Relaxed structures from a DFT study of interstitial H near the interface of GeO2 on Ge(110)

They can include metastable forms and reference structures, such as a clean host or a free molecule. Learned potentials proposed many of the starting structures, and made any amorphous part.

A periodic cell (Ge127H5O71, charge -1), relaxed in r2SCAN:
203
Lattice="11.3532 0 0 0 12.0419 0 -0.2367 0.3268 27.2834" pbc="T T T"
Ge 2.746 2.079 0.696
Ge 8.447 6.129 0.736
Ge 2.594 6.152 0.735
Ge 2.659 10.046 0.812
Ge 8.368 10.105 0.795
Ge 1.326 0.089 0.885
Ge 7.05 0.107 0.906
Ge 8.615 1.942 0.947
Ge 7.221 3.984 0.867
Ge 1.31 4.053 0.905
Ge 1.172 8.128 1.039
Ge 7.024 8.101 1.036
Ge 4.235 2.113 2.704
Ge 4.211 6.098 2.696
Ge 5.571 0.067 2.834
Ge 5.7 4.097 2.819
Ge 9.858 6.101 2.818
Ge 4.16 10.095 2.816
Ge 9.8 10.131 2.826
Ge 11.325 0.037 2.93
Ge 9.976 2.084 2.943
Ge -0.026 4.122 2.948
Ge 5.61 8.105 2.993
Ge 11.217 8.134 3.044
Ge 7.01 0.093 4.837
Ge 2.811 2.105 4.759
Ge 2.832 6.104 4.778
Ge 1.409 0.072 4.895
Ge 8.456 2.093 4.864
Ge 1.407 4.116 4.905
Ge 7.036 4.103 4.875
Ge 8.456 6.104 4.856
Ge 1.386 8.101 4.933
Ge 2.802 10.105 4.861
Ge 8.436 10.142 4.856
Ge 7.042 8.114 4.966
Ge 5.623 0.107 6.849
Ge 4.201 2.109 6.809
Ge 4.227 6.123 6.82
Ge 9.889 10.133 6.84
Ge -0.038 0.1 6.877
Ge 9.895 2.105 6.857
Ge -0.039 4.116 6.885
Ge 5.634 4.11 6.876
Ge 9.887 6.113 6.874
Ge -0.048 8.119 6.903
Ge 4.226 10.123 6.861
Ge 5.646 8.121 6.967
Ge 7.074 0.111 8.827
Ge 2.776 2.12 8.824
Ge 2.8 6.133 8.819
Ge 8.496 2.115 8.863
Ge 1.372 4.138 8.887
Ge 7.073 4.116 8.872
Ge 8.499 6.122 8.918
Ge 1.369 8.124 8.886
Ge 2.789 10.135 8.85
Ge 8.486 10.138 8.857
Ge 1.369 12.146 8.886
Ge 7.077 8.121 8.967
Ge 4.217 2.123 10.81
Ge 5.635 4.128 10.848
Ge 4.225 6.126 10.819
Ge 4.254 10.13 10.814
Ge 5.631 12.161 10.795
Ge 9.92 2.153 10.864
Ge -0.024 4.153 10.909
Ge -0.018 8.144 10.901
Ge 9.907 10.134 10.853
Ge -0.037 12.155 10.904
Ge 9.874 6.144 10.981
Ge 5.656 8.126 10.983
Ge 7.147 12.189 12.703
Ge 2.823 2.099 12.828
Ge 8.463 2.185 12.823
Ge 2.809 6.122 12.808
Ge 1.478 8.176 12.848
Ge 8.47 10.139 12.83
Ge 1.383 4.103 12.916
Ge 6.946 4.151 12.916
Ge 2.953 10.17 12.855
Ge 1.448 12.109 12.865
Ge 8.409 6.14 13.02
Ge 7.002 8.177 13.088
Ge -0.059 8.167 14.741
Ge 5.927 0.287 14.765
Ge 9.876 2.031 14.809
Ge 4.244 2.071 14.837
Ge 9.872 10.119 14.801
Ge -0.053 12.08 14.802
Ge -0.091 4.053 14.91
Ge 5.46 4.198 14.929
Ge 4.122 6.285 14.866
Ge 4.408 10.41 14.879
Ge 9.962 6.13 14.965
Ge 5.521 8.256 15.183
O 3.065 10.818 15.944
O 2.805 6.374 16.045
O 7.139 0.323 16.117
O 6.78 4.096 16.126
H 9.001 10.059 16.056
O 3.123 1.713 16.17
O 1.013 3.999 16.277
O 0.786 8.427 16.279
O 0.759 12.08 16.384
O 9.195 6.438 16.551
Ge 8.52 1.306 16.703
O 6.149 8.016 16.84
Ge 2.46 12.241 16.752
Ge 1.985 7.493 17.117
H 6.415 11.279 17.263
O 5.661 10.718 17.533
O 9.451 12.242 17.728
Ge 6.928 3.77 17.844
O 3.053 8.677 17.822
O 7.966 2.385 17.962
Ge 0.624 3.747 17.98
O 0.288 2.027 18.074
Ge 9.306 5.788 18.178
Ge 6.101 9.164 18.198
O 10.405 4.464 18.321
O 1.251 6.484 18.313
O 2.832 12.232 18.439
O 5.409 3.285 18.55
O 7.711 5.143 18.571
O 7.738 9.152 18.83
Ge 10.633 0.848 18.859
O 2.024 4.085 18.894
O 9.592 7.059 19.36
O 0.229 11.526 19.411
O 4.061 5.514 19.593
Ge 2.28 5.77 19.638
Ge 3.32 8.762 19.576
O 5.07 8.877 19.57
Ge 1.927 11.663 19.825
Ge 4.763 4.002 20.019
Ge 8.316 8.042 20.048
O 9.94 1.683 20.22
O 2.631 7.429 20.39
O 2.603 10.162 20.352
O 6.976 7.036 20.505
O 3.69 3.091 21.029
O 6.197 4.272 21.017
O 1.305 5.285 21.024
O 2.005 0.796 21.113
O 7.571 0.645 21.319
O 8.788 8.94 21.482
O 4.719 0.508 21.635
Ge 9.026 1.541 21.667
Ge 6.654 5.807 21.668
Ge 3.37 1.596 21.83
O 8.658 3.16 22.145
O 0.477 7.944 22.123
O 6.269 10.352 22.183
Ge 6.256 12.105 22.306
Ge 0.958 6.252 22.395
O 5.289 6.447 22.581
Ge 7.696 9.493 22.747
O 8.007 5.648 22.797
O 10.003 0.954 22.99
O 0.025 10.55 23.029
H -0.196 5.582 23.088
O 2.875 1.859 23.496
O 2.397 6.379 23.469
Ge 0.249 8.909 23.533
Ge 8.492 4.143 23.553
O 8.517 10.712 23.664
O 7.179 8.239 23.828
Ge 10.079 11.453 23.765
O 6.408 0.712 23.931
Ge 5.71 7.317 24.017
O 4.413 3.979 24.403
O 9.993 4.354 24.421
O 10.144 8.392 24.434
O 4.391 8.351 24.568
O 7.26 3.624 24.685
O 1.547 8.742 24.737
Ge 2.972 3.053 24.764
O 1.612 4.167 24.829
Ge 2.013 7.048 25.015
H 3.979 12.251 24.956
O 0.192 2.002 25.237
Ge -0.027 3.739 25.347
Ge 5.832 4.451 25.284
O 6.097 6.173 25.277
Ge 5.445 12.151 25.28
O 10.412 11.538 25.473
O 0.433 6.408 25.622
O 5.96 10.479 25.574
Ge 10.433 7.502 25.912
Ge 4.726 9.316 26.004
O 3.195 2.265 26.323
Ge 10.815 0.917 26.416
O 9.048 6.59 26.44
O 3.082 6.724 26.369
O 3.364 10.253 26.575
O 5.895 0.953 26.743
O 9.314 1.784 26.783
H 8.993 10.391 26.827
O 5.651 4.075 26.975
O 11.063 4.154 27.035
O 5.371 8.273 27.228
O 10.886 8.597 27.206

A periodic cell (Ge127H5O71, charge +1), relaxed in r2SCAN:
203
Lattice="11.3532 0 0 0 12.0419 0 -0.2367 0.3268 27.2834" pbc="T T T"
Ge 2.778 2.103 0.659
Ge 8.513 6.121 0.732
Ge 7.277 3.971 0.848
Ge 1.318 4.066 0.828
Ge 2.6 6.176 0.767
Ge 8.416 10.115 0.814
Ge 1.364 0.1 0.885
Ge 7.078 0.11 0.888
Ge 8.664 1.93 0.932
Ge 2.697 10.063 0.895
Ge 1.218 8.148 1.104
Ge 7.106 8.094 1.057
Ge 4.255 2.124 2.687
Ge 4.235 6.096 2.71
Ge 5.61 0.088 2.829
Ge 5.731 4.102 2.795
Ge 9.884 6.085 2.825
Ge 0.006 0.045 2.934
Ge 9.998 2.078 2.942
Ge 0.001 4.114 2.905
Ge 4.215 10.111 2.855
Ge 9.823 10.152 2.851
Ge 5.639 8.101 2.983
Ge 11.205 8.134 3.062
Ge 7.03 0.099 4.843
Ge 2.834 2.103 4.752
Ge 2.846 6.098 4.792
Ge 1.436 0.071 4.899
Ge 8.476 2.095 4.866
Ge 1.423 4.107 4.881
Ge 7.047 4.098 4.867
Ge 8.467 6.094 4.856
Ge 1.402 8.097 4.938
Ge 2.822 10.1 4.878
Ge 8.445 10.143 4.87
Ge 7.06 8.107 4.966
Ge 5.632 0.1 6.849
Ge 4.213 2.101 6.807
Ge 4.235 6.112 6.843
Ge -0.028 0.09 6.874
Ge 9.91 2.098 6.86
Ge -0.023 4.107 6.874
Ge 5.642 4.101 6.87
Ge 9.901 6.102 6.872
Ge -0.036 8.108 6.914
Ge 4.24 10.112 6.877
Ge 9.902 10.121 6.852
Ge 5.655 8.109 6.967
Ge 2.781 2.102 8.818
Ge 7.083 12.136 8.824
Ge 8.499 2.103 8.861
Ge 1.381 4.122 8.889
Ge 7.076 4.103 8.867
Ge 2.808 6.116 8.853
Ge 8.501 6.107 8.909
Ge 1.377 8.105 8.907
Ge 2.792 10.117 8.86
Ge 8.488 10.117 8.866
Ge 1.375 12.128 8.883
Ge 7.078 8.102 8.97
Ge 4.222 2.097 10.801
Ge 5.632 4.104 10.843
Ge 4.251 10.108 10.824
Ge 5.638 12.13 10.791
Ge 9.924 2.133 10.86
Ge -0.028 4.139 10.91
Ge 4.22 6.103 10.874
Ge -0.017 8.117 10.926
Ge 9.906 10.104 10.865
Ge -0.049 12.129 10.889
Ge 9.87 6.125 10.972
Ge 5.649 8.105 10.99
Ge 7.164 12.138 12.69
Ge 2.792 2.077 12.794
Ge 8.466 2.14 12.816
Ge 1.426 12.088 12.846
Ge 1.377 4.087 12.926
Ge 6.952 4.107 12.899
Ge 2.815 6.106 12.896
Ge 1.467 8.145 12.896
Ge 2.92 10.149 12.852
Ge 8.494 10.085 12.86
Ge 8.381 6.117 12.989
Ge 6.989 8.153 13.095
Ge 5.868 0.271 14.694
Ge 4.198 2.042 14.787
Ge 9.867 1.954 14.807
Ge -0.029 8.079 14.832
Ge 9.897 10.046 14.846
Ge -0.052 12.017 14.794
Ge 11.2 4.015 14.883
Ge 5.457 4.145 14.896
Ge 9.91 6.089 14.928
Ge 4.371 10.382 14.854
Ge 4.156 6.244 14.973
Ge 5.525 8.265 15.208
O 7.025 0.38 16.087
O 3.083 1.647 16.127
O 6.768 3.968 16.099
H 9.003 10.036 16.087
O 3.127 10.701 16.073
O 2.999 6.207 16.333
O 0.834 4.079 16.371
O 0.81 8.151 16.407
O 0.769 11.967 16.374
O 9.098 6.361 16.508
Ge 8.468 1.245 16.673
Ge 2.465 12.168 16.74
O 6.158 8.179 16.887
H 6.338 11.464 17.206
Ge 2.041 7.31 17.285
O 5.63 10.925 17.623
O 9.207 12.065 17.749
O 11.126 1.927 17.784
Ge 6.922 3.707 17.816
O 8.027 2.38 17.948
Ge 0.243 3.582 17.936
O 2.973 8.56 18.059
Ge 9.153 5.823 18.166
Ge 6.117 9.37 18.201
O 2.737 0.236 18.452
O 10.274 4.549 18.513
O 7.569 5.152 18.547
O 5.431 3.205 18.582
O 1.313 6.362 18.562
Ge 10.408 0.705 18.82
O 7.733 9.318 18.885
O 1.556 3.609 19.075
O 9.479 7.126 19.299
O 0.135 11.494 19.373
O 3.842 5.313 19.47
Ge 2.098 5.177 19.588
O 5.105 9.111 19.606
Ge 3.392 8.913 19.715
Ge 1.812 11.714 19.815
Ge 4.792 3.951 20.02
Ge 8.246 8.122 20.037
O 9.913 1.608 20.222
O 6.895 7.09 20.438
O 2.444 10.203 20.402
O 3.169 7.66 20.907
O 3.65 3.085 20.996
O 6.158 4.338 21.039
O 1.904 0.839 21.11
O 1.512 5.436 21.214
O 7.488 0.739 21.318
O 8.722 8.912 21.537
O 4.646 0.486 21.558
Ge 6.674 5.877 21.638
Ge 8.969 1.594 21.657
Ge 3.314 1.583 21.802
Ge 1.974 6.945 21.929
O 8.692 3.258 22.048
O 0.532 7.906 22.177
O 6.222 10.392 22.183
Ge 6.18 12.147 22.281
O 5.317 6.497 22.585
O 8.05 5.749 22.737
Ge 7.64 9.545 22.771
O -0.075 10.599 22.903
O 9.902 1.037 23.028
O 2.907 1.854 23.481
Ge 8.621 4.25 23.461
O 2.655 6.517 23.492
Ge 0.255 9.007 23.49
O 8.46 10.778 23.665
Ge 10.029 11.509 23.739
O 6.28 0.791 23.895
O 7.108 8.338 23.916
Ge 5.729 7.303 24.051
O 10.218 4.472 24.195
O 4.531 3.939 24.333
O 10.165 8.495 24.392
H 0.312 6.077 24.565
O 1.663 9.002 24.578
Ge 3.043 3.085 24.712
O 7.447 3.716 24.652
O 1.661 4.175 24.706
O 4.321 8.312 24.653
Ge 2.482 7.484 24.914
H 3.899 12.254 25.02
O 0.233 1.947 25.183
Ge 0.045 3.669 25.232
Ge 5.94 4.41 25.241
O 6.105 6.153 25.284
O 0.554 6.639 25.32
Ge 5.38 12.195 25.27
O 10.44 11.525 25.43
O 5.932 10.512 25.462
Ge 10.454 7.618 25.875
Ge 4.791 9.366 26.075
O 3.236 2.324 26.284
Ge 10.855 0.886 26.404
O 9.149 6.632 26.42
O 3.084 6.868 26.416
O 3.377 10.198 26.63
O 5.895 0.942 26.734
O 9.398 1.826 26.764
H 9.046 10.381 26.846
O 5.748 4.015 26.917
O -0.218 4.279 26.859
O 5.534 8.249 27.141
O 11.089 8.665 27.089

A periodic cell (Ge127H5O71, net moment 1 μB), relaxed in r2SCAN:
203
Lattice="11.3532 0 0 0 12.0419 0 -0.2367 0.3268 27.2834" pbc="T T T"
Ge 2.78 2.125 0.695
Ge 8.493 6.132 0.711
Ge 2.619 6.218 0.783
Ge 2.675 10.08 0.84
Ge 8.405 10.119 0.783
Ge 1.359 0.143 0.873
Ge 7.088 0.127 0.866
Ge 8.668 1.958 0.909
Ge 7.259 3.987 0.852
Ge 1.347 4.111 0.86
Ge 7.075 8.108 1.024
Ge 1.173 8.172 1.073
Ge 4.255 2.149 2.704
Ge 4.24 6.127 2.723
Ge 5.606 0.103 2.805
Ge 5.726 4.121 2.801
Ge 9.865 6.104 2.806
Ge 4.193 10.128 2.822
Ge 9.8 10.158 2.833
Ge -0.008 0.048 2.917
Ge 9.992 2.089 2.929
Ge -0.012 4.131 2.904
Ge 5.641 8.129 2.974
Ge 11.195 8.148 3.055
Ge 7.013 0.111 4.833
Ge 2.826 2.107 4.762
Ge 2.837 6.109 4.795
Ge 1.42 0.081 4.889
Ge 8.467 2.103 4.856
Ge 1.415 4.118 4.88
Ge 7.043 4.113 4.87
Ge 8.462 6.109 4.85
Ge 1.392 8.11 4.933
Ge 2.815 10.113 4.863
Ge 8.435 10.154 4.864
Ge 7.048 8.124 4.963
Ge 5.621 0.108 6.848
Ge 4.197 2.113 6.825
Ge -0.036 0.094 6.875
Ge 9.899 2.105 6.856
Ge -0.033 4.114 6.875
Ge 5.633 4.107 6.873
Ge 4.222 6.12 6.851
Ge 9.89 6.115 6.873
Ge -0.042 8.116 6.915
Ge 4.228 10.12 6.872
Ge 9.889 10.131 6.851
Ge 5.645 8.113 6.967
Ge 2.772 2.102 8.84
Ge 7.069 12.14 8.826
Ge 8.488 2.105 8.861
Ge 1.363 4.123 8.898
Ge 7.064 4.109 8.872
Ge 2.796 6.113 8.864
Ge 8.494 6.109 8.914
Ge 1.367 8.108 8.913
Ge 2.785 10.118 8.861
Ge 8.478 10.117 8.869
Ge 1.363 12.131 8.888
Ge 7.066 8.106 8.972
Ge 4.207 2.098 10.83
Ge 4.243 10.105 10.829
Ge 5.627 12.129 10.8
Ge 9.909 2.131 10.865
Ge -0.044 4.139 10.922
Ge 5.621 4.103 10.854
Ge 4.206 6.103 10.891
Ge -0.024 8.111 10.936
Ge 9.895 10.099 10.872
Ge -0.061 12.125 10.897
Ge 9.852 6.129 10.986
Ge 5.642 8.099 11.001
Ge 7.152 12.127 12.703
Ge 2.777 2.071 12.825
Ge 8.453 2.131 12.825
Ge 1.359 4.083 12.943
Ge 6.938 4.102 12.911
Ge 2.808 6.098 12.923
Ge 1.455 8.138 12.911
Ge 2.907 10.142 12.855
Ge 8.484 10.072 12.87
Ge 1.41 12.082 12.86
Ge 8.369 6.112 13.009
Ge 6.973 8.146 13.117
Ge 5.846 0.252 14.7
Ge 9.855 1.939 14.817
Ge 4.181 2.029 14.815
Ge -0.062 11.997 14.812
Ge 11.18 4.006 14.896
Ge 5.445 4.134 14.91
Ge 9.89 6.083 14.949
Ge -0.034 8.063 14.853
Ge 9.883 10.028 14.861
Ge 4.356 10.358 14.85
Ge 4.144 6.239 15.006
Ge 5.524 8.255 15.244
O 6.997 0.357 16.105
O 6.768 3.967 16.109
H 8.987 10.01 16.1
O 3.139 10.655 16.109
O 3.09 1.607 16.174
O 0.81 4.076 16.394
O 3.001 6.18 16.385
O 0.808 8.132 16.433
O 0.768 11.929 16.391
O 9.091 6.347 16.541
Ge 8.443 1.224 16.673
Ge 2.464 12.122 16.757
O 6.116 8.204 16.945
Ge 2.024 7.28 17.318
H 6.307 11.477 17.252
O 5.618 10.968 17.736
O 9.186 12.042 17.749
O 11.119 1.897 17.779
Ge 6.914 3.692 17.821
Ge 0.216 3.557 17.947
O 8.008 2.356 17.959
O 2.949 8.513 18.129
Ge 9.138 5.803 18.194
Ge 6.088 9.39 18.259
O 10.253 4.521 18.546
O 2.721 12.21 18.476
O 5.409 3.196 18.571
O 7.554 5.129 18.574
O 1.28 6.338 18.597
Ge 10.393 0.677 18.811
O 7.713 9.326 18.926
O 1.526 3.575 19.095
O 9.459 7.108 19.325
O 0.1 11.453 19.379
O 3.806 5.293 19.486
Ge 2.065 5.142 19.605
O 5.073 9.117 19.664
Ge 3.37 8.869 19.783
Ge 1.777 11.65 19.823
Ge 4.774 3.934 20.012
Ge 8.239 8.121 20.061
O 9.915 1.596 20.208
O 2.386 10.146 20.445
O 6.864 7.113 20.451
O 3.651 3.038 20.989
O 6.126 4.342 21.032
O 3.171 7.629 21.005
O 1.893 0.793 21.105
O 1.503 5.388 21.245
O 7.497 0.689 21.3
O 4.66 0.421 21.515
O 8.759 8.911 21.546
Ge 8.961 1.573 21.636
Ge 6.627 5.888 21.636
Ge 3.33 1.513 21.752
O 8.648 3.232 22.01
Ge 1.924 6.912 21.962
O 0.498 7.896 22.131
O 6.255 10.345 22.198
Ge 6.191 12.095 22.266
O 5.287 6.47 22.615
O 8.035 5.74 22.682
Ge 7.683 9.518 22.802
O -0.101 10.569 22.898
O 9.908 1.036 23.003
O 2.926 1.783 23.442
Ge 8.584 4.244 23.409
Ge 0.188 8.964 23.472
O 2.49 6.378 23.574
O 8.477 10.769 23.703
Ge 10.041 11.52 23.742
O 6.265 0.761 23.868
O 7.171 8.267 23.889
H 1.968 5.024 24.027
O 10.183 4.5 24.106
Ge 5.717 7.328 24.059
O 4.55 3.93 24.304
O 10.14 8.439 24.404
O 1.72 4.161 24.527
O 1.618 8.918 24.531
O 7.437 3.704 24.618
O 4.365 8.347 24.579
Ge 3.142 2.972 24.677
Ge 2.089 7.305 25.04
H 3.922 12.223 25.025
O 0.286 2.121 25.166
Ge -0.011 3.835 25.207
Ge 5.956 4.425 25.237
O 6.114 6.157 25.279
Ge 5.405 12.153 25.271
O 0.518 6.528 25.437
O 10.511 11.636 25.407
O 5.945 10.486 25.509
Ge 10.469 7.522 25.874
Ge 4.743 9.325 26.022
O 3.182 2.32 26.265
Ge 10.899 1.019 26.367
O 9.113 6.579 26.394
O 3.089 6.88 26.396
O 3.353 10.211 26.578
O 5.928 0.967 26.692
O 9.417 1.924 26.722
H 9.038 10.409 26.817
O 5.74 4.004 26.9
O -0.176 4.34 26.857
O 10.986 8.638 27.112
O 5.465 8.251 27.159

A periodic cell (Ge127H5O71, charge -1), relaxed in r2SCAN:
203
Lattice="11.3532 0 0 0 12.0419 0 -0.2367 0.3268 27.2834" pbc="T T T"
Ge 2.754 2.09 0.703
Ge 1.312 0.133 0.812
Ge 1.268 4.039 0.811
Ge 7.272 3.97 0.783
Ge 2.604 6.115 0.785
Ge 8.413 6.154 0.769
Ge 2.628 10.072 0.785
Ge 8.348 10.1 0.781
Ge 8.654 1.937 0.916
Ge 7.06 0.114 0.965
Ge 1.212 8.108 1.04
Ge 6.978 8.105 1.06
Ge 4.24 2.108 2.701
Ge 4.222 6.075 2.717
Ge 5.721 4.078 2.751
Ge 9.865 6.084 2.814
Ge 4.134 10.107 2.803
Ge 9.796 10.12 2.806
Ge 5.573 0.059 2.875
Ge 9.983 2.07 2.933
Ge -0.018 4.102 2.901
Ge -0.026 12.069 2.876
Ge 5.572 8.116 3.01
Ge 11.212 8.124 3.021
Ge 2.803 2.09 4.746
Ge 8.452 2.073 4.847
Ge 7.033 4.084 4.831
Ge 2.821 6.079 4.786
Ge 8.447 6.088 4.838
Ge 8.434 10.123 4.847
Ge 1.394 0.057 4.863
Ge 7.009 0.073 4.861
Ge 1.389 4.095 4.881
Ge 1.377 8.082 4.919
Ge 2.784 10.094 4.852
Ge 7.032 8.1 4.962
Ge 4.189 2.082 6.796
Ge 9.883 2.081 6.844
Ge 5.625 4.082 6.839
Ge 4.215 6.095 6.829
Ge 9.884 10.102 6.834
Ge -0.047 4.091 6.868
Ge 9.875 6.088 6.856
Ge -0.053 8.089 6.898
Ge 4.212 10.097 6.854
Ge -0.051 12.118 6.853
Ge 5.611 12.122 6.858
Ge 5.632 8.096 6.962
Ge 2.765 2.084 8.811
Ge 8.48 2.083 8.848
Ge 7.054 4.083 8.845
Ge 2.794 6.096 8.842
Ge 2.774 10.1 8.844
Ge 7.063 12.116 8.827
Ge 1.361 4.103 8.876
Ge 8.481 6.09 8.893
Ge 1.359 8.085 8.892
Ge 8.473 10.099 8.853
Ge 1.354 12.111 8.866
Ge 7.057 8.086 8.963
Ge 4.205 2.075 10.797
Ge 9.904 2.111 10.848
Ge 5.619 4.082 10.829
Ge 4.233 10.089 10.813
Ge 5.624 12.109 10.794
Ge -0.044 4.116 10.891
Ge 4.206 6.082 10.862
Ge -0.031 8.097 10.912
Ge 9.892 10.086 10.852
Ge -0.06 12.111 10.881
Ge 9.853 6.103 10.952
Ge 5.635 8.087 10.985
Ge 7.147 12.116 12.696
Ge 2.787 2.052 12.798
Ge 8.458 2.115 12.813
Ge 2.916 10.13 12.848
Ge 1.415 12.065 12.846
Ge 1.361 4.06 12.9
Ge 6.936 4.081 12.889
Ge 2.796 6.081 12.878
Ge 1.459 8.128 12.877
Ge 8.487 10.067 12.852
Ge 8.368 6.095 12.968
Ge 6.981 8.134 13.087
Ge 5.87 0.24 14.713
Ge 9.862 1.929 14.806
Ge 4.189 2.01 14.802
Ge 11.189 3.996 14.846
Ge -0.029 8.06 14.812
Ge 9.892 10.024 14.838
Ge -0.05 11.993 14.806
Ge 5.442 4.122 14.891
Ge 9.903 6.073 14.894
Ge 4.141 6.224 14.945
Ge 4.364 10.356 14.861
Ge 5.512 8.232 15.196
O 7.045 0.319 16.094
O 3.066 1.601 16.131
O 6.76 3.967 16.083
H 9.003 10.001 16.082
O 3.11 10.667 16.07
O 0.868 4.061 16.3
O 3.016 6.231 16.326
O 0.809 8.14 16.385
O 0.763 11.914 16.39
O 9.077 6.364 16.458
Ge 8.48 1.208 16.677
Ge 2.457 12.126 16.769
O 6.073 8.098 16.896
H 6.325 11.388 17.223
Ge 2.035 7.309 17.285
O 5.587 10.843 17.573
O 11.15 1.926 17.722
Ge 6.925 3.698 17.802
O 9.26 12.058 17.753
O 8.011 2.357 17.918
Ge 0.278 3.581 17.874
Ge 9.166 5.827 18.12
O 2.909 8.568 18.108
Ge 6.066 9.3 18.206
O 10.289 4.541 18.408
O 7.592 5.144 18.508
O 1.309 6.303 18.507
O 2.754 12.25 18.474
O 5.436 3.203 18.568
Ge 10.444 0.75 18.826
O 7.708 9.29 18.81
O 1.603 3.577 18.992
O 9.508 7.148 19.217
O 3.864 5.303 19.43
Ge 2.123 5.143 19.549
O 0.177 11.584 19.462
O 5.072 9.062 19.623
Ge 3.354 8.867 19.777
Ge 1.87 11.745 19.896
Ge 4.829 3.963 20.024
Ge 8.283 8.139 19.991
O 9.826 1.733 20.108
O 6.944 7.104 20.397
O 2.471 10.209 20.449
O 3.122 7.588 20.926
O 3.683 3.1 20.991
O 6.232 4.367 20.966
O 1.481 5.357 21.14
O 2.021 0.856 21.186
O 8.806 9.007 21.416
O 7.544 1.005 21.521
Ge 6.729 5.901 21.622
Ge 9.162 1.645 21.704
O 4.715 0.636 21.929
Ge 3.335 1.699 21.969
Ge 1.954 6.816 21.969
O 9.176 3.282 22.241
O 0.527 7.791 22.181
O 6.394 10.537 22.189
Ge 6.32 12.272 22.486
O 8.162 5.74 22.609
O 5.381 6.502 22.569
O 10.301 0.804 22.708
Ge 7.784 9.603 22.729
O 0.228 10.416 23.092
O 2.687 2.114 23.539
Ge 8.506 4.254 23.513
O 2.637 6.231 23.459
H 0.143 4.351 23.649
Ge 0.336 8.766 23.619
O 8.688 10.768 23.632
Ge 10.294 11.434 23.702
O 7.257 8.318 23.763
O 6.954 3.634 24.034
Ge 5.809 7.377 24.011
O 6.504 0.702 24.157
O 4.372 4.072 24.375
O 10.145 8.409 24.416
O 4.475 8.382 24.532
O 1.592 8.353 24.761
Ge 2.955 3.212 24.893
H 3.977 12.26 24.942
O 9.403 4.394 24.971
Ge 1.955 6.562 25.041
Ge -0.141 4.119 25.142
Ge 5.876 4.472 25.114
O 0.223 2.318 25.183
O 6.218 6.188 25.222
O 1.855 4.501 25.361
O 0.201 6.246 25.44
O 10.621 11.706 25.38
Ge 5.408 12.137 25.396
O 5.933 10.469 25.676
Ge 10.374 7.499 25.89
Ge 4.689 9.279 26.023
Ge 10.906 1.151 26.289
O 3.234 2.252 26.342
O 3.049 6.71 26.415
O 8.905 6.801 26.456
O 3.309 10.221 26.539
O 9.287 1.689 26.76
O 5.843 3.978 26.781
H 8.982 10.388 26.814
O 5.737 0.901 26.905
O 11.019 4.213 26.986
O 10.981 8.547 27.144
O 5.324 8.232 27.252
